First-principles data

[rev-vdW-DF2] surface step Ir(hfac)* → Ir(CF₃C(O)CC(CF₃)O)* + H* on Ir(100), hfac: hexafluoroacetylacetonate: length of the breaking C-H bond in the transition state = 1.48 Å, modulus of the imaginary harmonic frequency of the transition structure on a rigid slab = 844 1/cm, total net Bader charge of the adsorbed species in the TS geometry = -0.71 e, ZPE correction to Ea,fwd = -0.16 eV